monoclinic HfO2 (P21/c), Sn on Hf's site next to interstitial H, net spin 0 μB at charge -1 and 1 μB at charge -2, in a metastable form at charge -1 | HISS (remark: one charge is never the lowest (negative U); the pair isn't bound at some charges; from an extrapolated curve; such barriers missed their lab check, and real ones can be far lower) | classical electron-capture energy barrier from the crossing of the configuration-coordinate curves, initial charge -1 0.05 eV | Marcus barrier height for electron trapping at the defect with charge -1 0.06 eV
bixbyite In2O3 (Ia-3), (Mo_{In} + V_{In}) complex, on the In site with 6 O neighbours at a mean 2.19 Å and the In site with 6 O neighbours at a mean 2.19 Å, net spin 1 μB at charge +3 and 0 μB at charge +2 | r²SCAN (remark: one charge is never the lowest (negative U); a lower electronic state was found; the host also self-traps holes; from an extrapolated curve; such barriers missed their lab check, and real ones can be far lower) | classical barrier for hole capture at charge state +2 (configuration-coordinate diagram) 0.07 eV | hole capture barrier from Marcus theory (initial charge state +2) 0.07 eV
tetragonal rutile SnO2, Ir_{Sn}, net spin 1 μB at charge +2 and 2 μB at charge +1 | HSE06 (remark: such barriers missed their lab check, and real ones can be far lower) | classical electron-capture energy barrier from the crossing of the configuration-coordinate curves, initial charge +2 0.98 eV | Marcus barrier height for electron trapping at the defect with charge +2 1.21 eV | classical barrier for hole capture at charge state +1 (configuration-coordinate diagram) 0.06 eV | hole capture barrier from Marcus theory (initial charge state +1) 0.06 eV
α-Al2O3, C_{O}, net spin 2 μB at charge 0 and 1 μB at charge -1 | HISS (remark: such barriers missed their lab check, and real ones can be far lower) | classical electron-capture energy barrier from the crossing of the configuration-coordinate curves, initial charge 0 1.99 eV | Marcus barrier height for electron trapping at the defect with charge 0 1.96 eV | hole capture barrier from Marcus theory (initial charge state -1) 1.35 eV
sinoite (Si2N2O), Ge_{Si}, net spin 1 μB at charge -1 and 0 μB at charge -2 | HSE06 (remark: one charge is never the lowest (negative U); it has rearranged away from the named sites; the same atoms are lower as another defect; one vibration describes it poorly; such barriers missed their lab check, and real ones can be far lower) | classical electron-capture energy barrier from the crossing of the configuration-coordinate curves, initial charge -1 0.12 eV | Marcus barrier height for electron trapping at the defect with charge -1 0.03 eV | hole capture barrier from Marcus theory (initial charge state -2) 0.94 eV
zinc-blende GaAs (F-43m), Te on As's site next to a vacancy of As, net spin 0 μB at charge +2 and 1 μB at charge +1 | r²SCAN (remark: one charge is never the lowest (negative U); one vibration describes it poorly; from an extrapolated curve; such barriers missed their lab check, and real ones can be far lower) | classical electron-capture energy barrier from the crossing of the configuration-coordinate curves, initial charge +2 0.02 eV
monoclinic ZrO2, Tc_{Zr}, net spin 2 μB at charge -1 and 1 μB at charge -2 | HSE06 (remark: the spin is unsure; such barriers missed their lab check, and real ones can be far lower) | classical electron-capture energy barrier from the crossing of the configuration-coordinate curves, initial charge -1 0.02 eV | Marcus barrier height for electron trapping at the defect with charge -1 0.02 eV
hexagonal La2O3 (P-3m1), Ti on La's site, net spin 0 μB at charge -1 and 1 μB at charge -2 | DD-r²SCAN (remark: the spin is unsure; a lower electronic state was found; such barriers missed their lab check, and real ones can be far lower) | classical electron-capture energy barrier from the crossing of the configuration-coordinate curves, initial charge -1 0.02 eV | Marcus barrier height for electron trapping at the defect with charge -1 0.02 eV
diamond cubic Si (Fd-3m), Cd on Si's site, net spin 1 μB at charge -1 and 0 μB at charge -2 | HISS (remark: from an extrapolated curve; such barriers missed their lab check, and real ones can be far lower) | classical barrier for hole capture at charge state -2 (configuration-coordinate diagram) 1.77 eV
GaN, (Mn_{Ga} + S_{N}) complex, net spin 4 μB at charge +1 and 5 μB at charge 0, in a metastable form at charge +1 | HISS (remark: such barriers missed their lab check, and real ones can be far lower) | classical electron-capture energy barrier from the crossing of the configuration-coordinate curves, initial charge +1 1.22 eV | Marcus barrier height for electron trapping at the defect with charge +1 1.37 eV | classical barrier for hole capture at charge state 0 (configuration-coordinate diagram) 0.14 eV | hole capture barrier from Marcus theory (initial charge state 0) 0.07 eV